Simulation summary

| Compound | Space group | Case | Method | Result |
|---|---|---|---|---|
| H$_8$Rh$_3$ | Pm$\bar{3}$m | - | a learned potential, harmonic, on a structure that the potential relaxed and DFT didn't | MLIP-predicted lowest ω$_{opt}$(Γ) (< 0 if imaginary) 153 cm⁻¹; highest Γ-point phonon frequency without LO-TO splitting (machine-learning potential) 1354 cm⁻¹; lowest cell-doubling zone-boundary phonon frequency (MLIP, imaginary modes shown as negative) 96 cm⁻¹; MLIP minimum phonon frequency ω$_{min}$ (negative if imaginary, otherwise 0) 0 cm⁻¹; MLIP maximum phonon frequency 1354 cm⁻¹; MLIP-predicted mean phonon wavenumber 771 cm⁻¹ |
| Hf$_6$RuSn$_2$ | P$\bar{6}$2m | element: Sn | a learned potential, harmonic, on a structure that the potential relaxed and DFT didn't | MLIP-predicted lowest ω$_{opt}$(Γ) (< 0 if imaginary) 73 cm⁻¹; highest Γ-point phonon frequency without LO-TO splitting (machine-learning potential) 190 cm⁻¹; lowest cell-doubling zone-boundary phonon frequency (MLIP, imaginary modes shown as negative) 38 cm⁻¹; MLIP minimum phonon frequency ω$_{min}$ (negative if imaginary, otherwise 0) 0 cm⁻¹; MLIP maximum phonon frequency 205 cm⁻¹; MLIP-predicted mean phonon wavenumber 118 cm⁻¹ |
| KLiWO4 | Cc | element: O | a learned potential, harmonic, on a structure that the potential relaxed and DFT didn't | MLIP-predicted lowest ω$_{opt}$(Γ) (< 0 if imaginary) 44 cm⁻¹; highest Γ-point phonon frequency without LO-TO splitting (machine-learning potential) 955 cm⁻¹; lowest cell-doubling zone-boundary phonon frequency (MLIP, imaginary modes shown as negative) 30 cm⁻¹; MLIP minimum phonon frequency ω$_{min}$ (negative if imaginary, otherwise 0) 0 cm⁻¹; MLIP maximum phonon frequency 958 cm⁻¹; MLIP-predicted mean phonon wavenumber 359 cm⁻¹ |
| CaPbSr | Pnma | element: Sr | a learned potential, harmonic, on a structure that the potential relaxed and DFT didn't | MLIP-predicted lowest ω$_{opt}$(Γ) (< 0 if imaginary) 40 cm⁻¹; highest Γ-point phonon frequency without LO-TO splitting (machine-learning potential) 190 cm⁻¹; lowest cell-doubling zone-boundary phonon frequency (MLIP, imaginary modes shown as negative) 18 cm⁻¹; MLIP maximum phonon frequency 190 cm⁻¹ |